DFT-r2SCAN predicts that Ti-doped polar orthorhombic Hf₀.₅Zr₀.₅O₂ (Pca2₁) with Ti on 6.25% of cation sites ((111) film at -3% biaxial strain, one quasi-random Hf15Zr15Ti2O64 cell, single domain, axis 1 the long one and 3 along the polarization as counted from fluorite) (remark: not checked against measurements) has an elastic constant C44 of 92 GPa, an elastic constant C55 of 98 GPa and an elastic constant C66 of 138 GPa.